{"formula": "thermal ALD of molybdenum on Mo(110) from molybdocene dichloride, then HCOOH", "case": "doses: 10 Pa for 2 s then 100 Pa for 10 s, with 5 s purges", "xc": "a mean-field microkinetic model on optB88-vdW//rev-vdW-DF2 (worse than guessing on published processes)", "remark": "this model missed its lab check; the precursor already loosens a ligand as it lands; the model has no sink for the precursor's carbon, so any that stays limits growth; saturation is unsure, as dense layers rebuild the surface; no growth of Mo, with solid C favoured; that may be false, as this functional puts deposition too far uphill", "net Mo GPC at 100 °C [atoms/nm²]": 0.00, "net Mo GPC at 200 °C [atoms/nm²]": 0.00, "net Mo GPC at 300 °C [atoms/nm²]": 0.00}
{"formula": "MoO2Br2/SiH4 thermal ALD process for MoSi2 on Si-terminated hexagonal MoSi2(10-11)", "case": "doses: 10 Pa for 2 s then 100 Pa for 10 s, with 5 s purges", "xc": "a mean-field microkinetic model on r²SCAN+rVV10//rev-vdW-DF2 (worse than guessing on published processes)", "remark": "this model missed its lab check; some by-products' volatility is assumed; saturation is unsure, as dense layers rebuild the surface; no growth of MoSi2, with solid SiO2 favoured; that may be false, as this functional puts deposition too far uphill", "net Mo GPC at 100 °C [atoms/nm²]": 0.00, "net Si GPC at 100 °C [atoms/nm²]": 0.00, "net Mo GPC at 200 °C [atoms/nm²]": 0.00, "net Si GPC at 200 °C [atoms/nm²]": 0.00, "net Mo GPC at 400 °C [atoms/nm²]": 0.00, "net Si GPC at 400 °C [atoms/nm²]": 0.00}